Simulation summary

4H-SiC/SiO2 heterostructure formed on the polar faces (model no. 3), added C atom (bonded to 1 O at 1.36 Å, 1 C at 1.45 Å and 1 Si at 1.95 Å; 0.4 Å into the amorphous SiO2 from the interface at the C face (000-1) of 4H-SiC) at interstitial C (charge -1; spin moment 1 μB; 0.4 Å into the amorphous SiO2 from the interface at the C face (000-1) of 4H-SiC) in a stack | HSE06 (remark: one small model of the interface; a lower structure may be missing) | IAO atomic charge of carbon in the electronic ground state: -0.18 e